Computed values

the oxygen–silver neutral-atom pair in isolation (lowest of the calculated electronic states) was studied in scalar-relativistic r2SCAN, where its highest occupied orbital energy (1.1 Å apart) equals -5.61 eV, its highest occupied orbital energy (1.2 Å apart) equals -5.81 eV, its highest occupied orbital energy (1.3 Å apart) equals -5.92 eV, its highest occupied orbital energy (1.4 Å apart) equals -5.99 eV, its highest occupied orbital energy (1.5 Å apart) equals -5.95 eV and its highest occupied orbital energy (1.6 Å apart) equals -5.87 eV.

One Xe atom in hydrogenated amorphous silicon carbon nitride (SiCN:H) with 39 at.% H (model composition Si₃₆N₂₂C₂₈H₅₄) was studied in r2SCAN on r2SCAN+rVV10 geometries (remark: not checked against measurements; the glass is a bond-switching model), where its barrier to permeation (highest point of the easiest path through the glass, relative to the free gas, median over 5 cells) equals 1.80 eV and its barrier to diffusion (highest point of the easiest path through the glass, relative to the lowest site, median over 5 cells) equals 1.52 eV.

Within r2SCAN+rVV10 on rescaled rev-vdW-DF2 geometries, Ti substituting for one Co atom at a depth of 0.7 Å in Si-terminated CoSi₂(111) (remark: the same calculation in rev-vdW-DF2 missed its lab check on pure metals; the thin clean slab is slightly more stable with its upper planes slid) is found to have a substitution energy (Ti taken from solid Ti, Co returned to ferromagnetic solid Co) of 0.86 eV.

Within ωB97M-V//PBE0-D3(BJ), the gas-phase reaction Ga(NiPr2)3 → Ga(NHiPr)(NiPr2)2 + propene (remark: not checked against measurements) is found to have a reaction enthalpy at 298 K of 46.4 kJ/mol, a Gibbs energy of reaction at 298 K and 1 bar of -17 kJ/mol, a Gibbs energy of reaction at 500 K and 1 bar of -58 kJ/mol and a Gibbs energy of reaction at 700 K and 1 bar of -99 kJ/mol.

an N dangling bond (backed by three Ga) near the interface of Al₂SiO₅ on GaN(0001) (1.0 Å into the GaN from interface 2, the N face, (000-1), of GaN against Al2SiO5, total charge 0, reaction: N• + H2 → N-H + H) was studied in LC-ωPBE (remark: one path at one site in one model; not checked against measurements), where its energy of the initial state relative to the neutral dangling bond alone and H2 in the gas equals 0.19 eV, its energy of the transition state relative to the neutral dangling bond alone and H2 in the gas equals 0.52 eV, its energy of the final state relative to the neutral dangling bond alone and H2 in the gas equals -0.33 eV and its reaction energy from separated reactants to separated products equals -0.42 eV.

the electron-induced ion-pair dissociation of gaseous GaH₃(C₂H₄) into C₂H₄⁺ and GaH₃⁻ was studied in r2SCAN-D4//ωB97X-D3(BJ) (remark: not checked against measurements), where its thermochemical threshold energy at 0 K equals 10.13 eV.

the gas-phase reaction Ta(OtBu)5 + NH3 → Ta(NH2)(OtBu)4 + tBuOH was studied in ωB97M(2)//PBE0-D3(BJ) (remark: not checked against measurements; the saddle lies below the separated products; the barrier from the reactants' complex may be much higher), where its activation enthalpy at 298 K (one step, from separated reactants) equals 14.9 kJ/mol.

Within r2SCAN+rVV10, the band of the antisymmetric Si-C stretch of CH3 bonded to Si (mixed with the rock of CH3 bonded to Si; one mode per cell) at the reacting site after the step SiMe3(NMe2) → SiMe3* + NMe2* on p(2×2) asymmetric-dimer phase of bare Si(100) (simulation cell of 1.2 nm²) (remark: the product may have lower forms) is found to have a harmonic wavenumber of 684 cm-1 and a harmonic wavenumber with D in place of H of 541 cm-1.

The reaction [C5H4N]* + Mo(NtBu)2(NMe2)2 → NMe2* + [C5H4N]Mo(NtBu)2(NMe2)* (Mo(NtBu)2(NMe2)2 = bis(tert-butylimido)bis(dimethylamido)molybdenum) at a full inhibitor layer of pyridine (bound by pyridine → C5H4N* + ½ H2; 4.5 per nm²) on pristine (100) surface of TiN (supercell area 1.78 nm², p_gas = 10 Pa) was studied in transition-state theory on r2SCAN+rVV10 (remark: not checked against measurements; from a constrained structure, not a true saddle; the final products' energy is unknown; with estimated vibrations), where its log10 of the net rate per site in s⁻¹, ignoring competing reactions (150 °C) equals -60.6, its log10 of the net rate per site in s⁻¹, ignoring competing reactions (250 °C) equals -50.4 and its log10 of the net rate per site in s⁻¹, ignoring competing reactions (350 °C) equals -43.5.

An O atom (of a hydroxyl; neighbours In at 2.18 Å (which has 5 O), In at 2.19 Å (5 O), In at 2.29 Å (7 O); H at 1.001 Å; 1.0 Å from the defect) at interstitial H (charge +1; as a hydroxyl; nearest metals In at 2.5 Å, In at 2.5 Å, In at 2.7 Å, In at 2.8 Å and In at 2.9 Å) in a-In₂O₃ was studied in r2SCAN (remark: such values missed their lab check; a learned potential made the glass), where its quadrupole coupling C_Q of ¹⁷O equals -4.76 MHz and its field-gradient asymmetry η equals 0.10.

BCl3 adsorbed on dried a-SiO₂ with strained, exposed Si sites and 1.4 free OH/nm² (supercell area of 1.45 nm²) was studied in r2SCAN+rVV10 (remark: one patch of a glass that a learned potential made; the slab has a lower form), where its change in the cell's dipole moment on adsorption (positive if its positive end points outward) equals -0.19 e Å, its zero-point correction to the adsorption energy equals 0.04 eV and its harmonic entropy of adsorption (250 °C, 1 bar) equals -166 J/(mol K).

Within RPBE//r2SCAN+rVV10, the reaction MoCp2H2 → MoH(C5H5)2* + H* (MoCp2H2 = bis(cyclopentadienyl)dihydridomolybdenum) on bare Pt(111) (1.07 nm² cell) (remark: r2SCAN+rVV10 missed its lab check on barriers; its electronic state is in doubt; the adsorbed molecule has a nearly broken bond) is found to have an activation barrier (from the adsorbed state) of 0.41 eV.

Within binary-encounter-Bethe (BEB) theory on Hartree-Fock orbitals with an ωB97M-V threshold, gaseous GeCl2(OH) (name: dichloro(hydroxo)germanium) (remark: not checked against measurements) is found to have a total electron-impact ionization cross section at 10 eV of 0.0475 Å², a total electron-impact ionization cross section at 12 eV of 0.227 Å², a total electron-impact ionization cross section at 15 eV of 1.11 Å², a total electron-impact ionization cross section at 20 eV of 3.56 Å², a total electron-impact ionization cross section at 30 eV of 7.00 Å² and a total electron-impact ionization cross section at 50 eV of 9.86 Å².

the gas-phase electron-impact dissociative ionization ZrOBr + e⁻ → O⁺ + ZrBr + 2e⁻ was studied in B2GP-PLYP-D3(BJ)//ωB97X-D3(BJ) (remark: not checked against measurements; a ground state's spin is unsure), where its thermochemical threshold energy at 0 K equals 21.70 eV.

The reaction MoO2Cl2 → MoO2Cl2* (between the inhibitors) at a full inhibitor layer of butylamine (bound by BuNH2 → C4H10N* + ½ H2; 5.9 per nm²) on bare Mo(110) slab (supercell area of 1.54 nm²) was studied in r2SCAN+rVV10 (remark: not checked against measurements; the inhibitors move aside, over an unknown barrier; the top may be a constrained point on the way into the layer), where its transition-state energy (relative to the separated reactants) equals 1.24 eV.

Within PBEsol on HSE06 geometries, a nearest-neighbor N_O–N_O pair in monoclinic hafnium oxide (charge state +1, total spin 1/2, O sites with CN = 3 (avg. O–Hf 2.08 Å) and CN = 3 (avg. 2.08 Å), point group ≈ C1) is found to have a net spin on all the Hf atoms of 0.10 electrons, a net spin on all the N atoms of 0.79 electrons and a net spin on all the O atoms of 0.11 electrons.

the 180° domain wall on (11-20) in wurtzite Zn0.833Cd0.167O (the armchair inversion boundary, one random arrangement of 240 sites) was studied in HSE06 on r2SCAN+rVV10 geometries (remark: not checked against measurements), where its wall energy equals 152 mJ/m² and its mean barrier for the wall to move one step, held flat equals 133 mJ/m².

AlN(0001) with 75% of the surface Al atoms terminated by NH₂ and 25% by NH₃, after replacement of 6.0 NH₂/nm² with Cl (cell area 1.00 nm²) was studied in r2SCAN+rVV10 (remark: a rebuilt layer, which a real surface needn't reach; from a provisional projection; the polar slab has an unscreened field), where its mean Cl-Al ICOHP (added Cl bonded to 1 Al) equals -6.73 eV and its mean Cl-Al bond order ICOBI (added Cl bonded to 1 Al) equals 0.76.

Within r2SCAN-D4//ωB97X-D3(BJ), gaseous Co(CO)(NO)(OH2) (name: aqua(carbonyl)(nitrosyl)cobalt) (remark: not checked against measurements; not a one-electron transition, so may not be a spectrum's first strong band) is found to have an anion vertical detachment energy (the anion is in loosely held pieces) of 2.48 eV.

the gas-phase reaction MoOF2 → MoOF + F was studied in r2SCAN+rVV10//PBE0-D3(BJ), where its reaction enthalpy at 298 K equals 547.9 kJ/mol.

Within HSE06 on r2SCAN geometries, a Zn atom (bonded to 4 O; 3.19 Å from the defect) at interstitial H (charge -1; as a hydroxyl; nearest metals Zn at 2.2 Å, Zn at 2.3 Å, In at 2.5 Å, In at 2.6 Å and In at 2.7 Å) in amorphous InGaZnO4 (cooled at 270 K/ps) (remark: such values missed their lab check; a learned potential made the glass; metals trap two of the electrons, and in HSE06 such forms are almost never as stable as charge +1; includes a lasting rearrangement of the glass) is found to have a quadrupole coupling C_Q of ⁶⁷Zn of 36.2 MHz.

Within r2SCAN, an H atom (neighbours Zn at 1.63 Å (which has 3 O), Zn at 1.66 Å (3 O); nearest O at 2.49 and 2.58 Å) at interstitial H (charge -1; as H on metal; nearest metals Zn at 1.6 Å, Zn at 1.7 Å, Zn at 2.9 Å, In at 2.9 Å and Ga at 3.0 Å) in amorphous InGaZnO_x (In/Ga/Zn molar ratio 5/1/3) (remark: such values missed their lab check, which had only other elements; a learned potential made the glass; usually not the lowest form at this charge) is found to have a quadrupole coupling C_Q of ²H of 0.090 MHz and a field-gradient asymmetry η of 0.11.

an isolated W adatom on Ta(110) whose top layer contains Si at a fraction of 1/4 was studied in PBEsol (remark: not checked against measurements; the adatom is metastable, as it's lower once it enters or rearranges the surface; the added element's arrangement is assumed), where its hopping diffusion barrier in the easiest direction equals 1.852 eV.

N-for-O substitution at the (010)-plane 180° ferroelectric domain wall in o-phase (Pca2_1) HfO₂ (with the tetragonal pattern kept and the polar layers in register, at -1% biaxial strain across the polar axis, charge -1, defect at (0.25, 0.75, 0.25) of the non-polar parent's cell, 3-fold O site, one defect per 53 Å² of wall, wall moving with oxygen staying in its cation tetrahedron) was studied in PBEsol on r2SCAN+rVV10 geometries (remark: not checked against measurements; the wall slides freely from some places; uncorrected for its images' field, which can attract the wall), where its highest overall climb for the wall to pass the defect (easier direction) equals 0.475 eV and its highest overall climb for the wall to pass the defect (harder direction) equals 0.476 eV.